Calculated properties

Q: What does an optimally tuned hybrid with spin-orbit coupling give for Ca2CdO3 in I4/mmm?
A: The calculated E_gap is 3.8 eV.

Task: estimate the r²SCAN result for Mn4FeGe in Cmmm.
Answer: net magnetization 0.0 Bohr magnetons per atom